Computed values

rev-vdW-DF2 run on As2Se3 (P-3m1), +2.4% biaxial strain in the (0001) plane finished: lowest optical phonon at the zone centre (negative if imaginary) = 41.20 cm⁻¹
DFT-r2SCAN run on LuMo2Si2 (I4/mmm) finished: lowest optical phonon at the zone centre (negative if imaginary) = -117.6 cm⁻¹
DFT-PBEsol run on CaCo2BP (I4mm) finished: lowest optical phonon at the zone centre (negative if imaginary) = 189.6 cm⁻¹, resistivity from phonons at 300 K (in the basal plane) = 19.00 μΩ cm, resistivity from phonons at 300 K (along c) = 13.34 μΩ cm, electron-phonon coupling constant λ = 0.184, electrons' mean free path at 300 K = 10.45 nm
DFT-PBEsol run on Zn2STe (P3m1), +3% strain along the [11-20] axis, no transverse cell relaxation finished: lowest optical phonon at the zone centre (negative if imaginary) = 35.28 cm⁻¹
HISS run on Zr3N2 (R-3m) finished: lowest optical phonon at the zone centre (negative if imaginary) = 120.1 cm⁻¹
rev-vdW-DF2 run on BeSe (P-3m1) finished: lowest optical phonon at the zone centre (negative if imaginary) = 88.49 cm⁻¹, lattice thermal conductivity along the c axis at 300 K = 2.491 W/(m K)
SevenNet-l3i5 (machine-learned potential) run on CaMnF6 (R-3), (0001) biaxial strain, ε∥ = +1.5%, ε⊥ = 0 finished: lowest optical phonon at the zone centre (negative if imaginary) = 31.29 cm⁻¹
DFT-r2SCAN run on Nb7Ge (Pm-3) finished: lowest optical phonon at the zone centre (negative if imaginary) = 120.5 cm⁻¹
DFT-HSE06 run on Nb2ZnC (P6_3/mmc), +2% isotropic strain within the (10-10) plane finished: lowest optical phonon at the zone centre (negative if imaginary) = 64.89 cm⁻¹
rVV10 run on Au2WS4 (I-42m) finished: lowest optical phonon at the zone centre (negative if imaginary) = 28.49 cm⁻¹
DFT-PBEsol run on ZrNi2Cu (P4/mmm) finished: lowest optical phonon at the zone centre (negative if imaginary) = 130.1 cm⁻¹
DFT-r2SCAN run on Cu2ZnGeS3Te (Cm), [001]–[010] shear strain: +1.5% finished: lowest optical phonon at the zone centre (negative if imaginary) = 71.79 cm⁻¹